First-principles data

AgBO$_2$ [C2/m] by HSE06 → atomic volume 12.7 A^3/atom
PbIn$_2$Cl$_2$Br$_2$ [C2/m] by rVV10 → atomic volume 33.5 A^3/atom